DFT results

Crystal & Space group & Method & Result \\
\hline
Al$_2$Ir$_2$Mg & P4/mbm & r²SCAN & electrons per atom (filled shells, Ir 5d) 8.3; band centre from the Fermi level (filled shells, Ir 5d) -2.98 eV; electrons per atom (filled shells, Al 3p) 2.3; band centre from the Fermi level (filled shells, Al 3p) -4.24 eV \\
PbIn$_4$Sr$_3$ & Cmcm & r²SCAN & electrons per atom (filled shells, In 5s) 1.2; band centre from the Fermi level (filled shells, In 5s) -5.95 eV; electrons per atom (filled shells, In 5p) 2.5; band centre from the Fermi level (filled shells, In 5p) -2.63 eV; electrons per atom (filled shells, Pb 6s) 1.7; band centre from the Fermi level (filled shells, Pb 6s) -8.90 eV \\
Sb$_3$O$_4$F & P2/c & r²SCAN & electrons per atom (filled shells, Sb 5s) 1.5; band centre from the valence band top (filled shells, Sb 5s) -6.18 eV; electrons per atom (filled shells, Sb 5p) 1.5; band centre from the valence band top (filled shells, Sb 5p) -3.83 eV; electrons per atom (filled shells, O 2p) 5.0; band centre from the valence band top (filled shells, O 2p) -3.42 eV \\
Ni$_3$TiSn$_2$P$_6$O$_{24}$ & R3 & r2SCAN+U & electrons per atom (filled shells, Ni 3d) 8.2; band centre from the valence band top (filled shells, Ni 3d) -2.15 eV; electrons per atom (filled shells, Ti 3d) 1.9; band centre from the valence band top (filled shells, Ti 3d) -4.63 eV; electrons per atom (filled shells, Sn 5s) 0.7; band centre from the valence band top (filled shells, Sn 5s) -8.55 eV \\
Sn$_3$Pd$_2$RhScY$_2$ & Amm2 & r²SCAN & electrons per atom (filled shells, Pd 4d) 9.3; band centre from the Fermi level (filled shells, Pd 4d) -3.50 eV; electrons per atom (filled shells, Sn 5s) 1.3; band centre from the Fermi level (filled shells, Sn 5s) -7.91 eV; electrons per atom (filled shells, Sn 5p) 2.9; band centre from the Fermi level (filled shells, Sn 5p) -2.91 eV \\
HfTi2Ni2Pd2As4 & Pm & r²SCAN & electrons per atom (filled shells, Pd 4d) 9.2; band centre from the Fermi level (filled shells, Pd 4d) -3.79 eV; electrons per atom (filled shells, As 4s) 1.6; band centre from the Fermi level (filled shells, As 4s) -12.19 eV; electrons per atom (filled shells, As 4p) 3.8; band centre from the Fermi level (filled shells, As 4p) -4.35 eV \\
Yb2MgSi2 & P4/mbm & r²SCAN & electrons per atom (filled shells, Yb 5d) 2.2; band centre from the Fermi level (filled shells, Yb 5d) -2.65 eV; electrons per atom (filled shells, Yb 4f) 13.6; band centre from the Fermi level (filled shells, Yb 4f) -0.70 eV; electrons per atom (filled shells, Si 3p) 3.1; band centre from the Fermi level (filled shells, Si 3p) -2.42 eV \\
La2ScPt4Sn3 & P-4m2 & r²SCAN & electrons per atom (filled shells, La 5d) 2.1; band centre from the Fermi level (filled shells, La 5d) -2.33 eV; electrons per atom (filled shells, La 4f) 0.2; band centre from the Fermi level (filled shells, La 4f) -1.93 eV; electrons per atom (filled shells, Sc 3d) 1.7; band centre from the Fermi level (filled shells, Sc 3d) -2.42 eV \\
VNpNa$_2$O$_6$ & C2/m & r2SCAN+U & electrons per atom (filled shells, O 2p) 4.7; band centre from the valence band top (filled shells, O 2p) -3.08 eV \\
In$_2$MgSr & Pnma & r²SCAN & electrons per atom (filled shells, In 5s) 1.4; band centre from the Fermi level (filled shells, In 5s) -5.78 eV; electrons per atom (filled shells, In 5p) 2.8; band centre from the Fermi level (filled shells, In 5p) -2.40 eV \\
Sr2Mn2O4Se & Pnma & r²SCAN & electrons per atom (filled shells, Mn 3d) 5.0; band centre from the valence band top (filled shells, Mn 3d) -3.25 eV; electrons per atom (filled shells, O 2p) 5.1; band centre from the valence band top (filled shells, O 2p) -3.87 eV; electrons per atom (filled shells, Se 4p) 5.2; band centre from the valence band top (filled shells, Se 4p) -1.89 eV \\
Zr$_5$Sb$_3$S & P6$_3$/mcm & r²SCAN & electrons per atom (filled shells, S 3p) 4.5; band centre from the Fermi level (filled shells, S 3p) -5.77 eV \\
Ni$_2$Zr$_3$Y$_2$ & C2/m & r²SCAN & electrons per atom (filled shells, Y 4d) 2.1; band centre from the Fermi level (filled shells, Y 4d) -1.44 eV; electrons per atom (filled shells, Zr 4d) 3.1; band centre from the Fermi level (filled shells, Zr 4d) -1.62 eV; electrons per atom (filled shells, Ni 3d) 8.8; band centre from the Fermi level (filled shells, Ni 3d) -2.45 eV \\
Zr$_2$SiAsTe$_2$ & P-4m2 & r2SCAN+rVV10 & electrons per atom (filled shells, Zr 4d) 3.1; band centre from the Fermi level (filled shells, Zr 4d) -3.03 eV; electrons per atom (filled shells, Si 3p) 2.7; band centre from the Fermi level (filled shells, Si 3p) -3.79 eV; electrons per atom (filled shells, As 4s) 1.5; band centre from the Fermi level (filled shells, As 4s) -11.98 eV \\
La3Ag2Ga & P4/mmm & r²SCAN & electrons per atom (filled shells, Ga 4s) 1.2; band centre from the Fermi level (filled shells, Ga 4s) -5.96 eV; electrons per atom (filled shells, Ga 4p) 2.0; band centre from the Fermi level (filled shells, Ga 4p) -1.45 eV \\
Tl2CoGeO6 & R3 & r2SCAN+U & electrons per atom (filled shells, Tl 6s) 0.8; band centre from the valence band top (filled shells, Tl 6s) -5.83 eV; electrons per atom (filled shells, Tl 6p) 0.7; band centre from the valence band top (filled shells, Tl 6p) -3.64 eV; electrons per atom (filled shells, Co 3d) 7.2; band centre from the valence band top (filled shells, Co 3d) -2.47 eV \\